At the mBJ level, Pb2HfZrO6 in P4mm shows a hole effective mass mh* harmonically averaged over directions of 0.733 m₀.
At the DFT (PBEsol) level, ordered Hf₀.₂₅Zr₀.₅Ti₀.₂₅O₂ in Pm (+1% uniaxial strain along [001]) shows a hole effective mass mh* harmonically averaged over directions of 2.696 m₀, an E_strain of 0.232 meV per atom and a uniaxial stress σ (positive in tension) of 0.408 GPa.
According to DFT (PBE), ordered ZnS₀.₅Se₀.₅ in R3m (at 3 GPa) has a hole effective mass mh* harmonically averaged over directions of 0.308 m₀.
According to DFT (PBE), SnSi7C8 in R3m has a hole effective mass mh* harmonically averaged over directions of 0.615 m₀.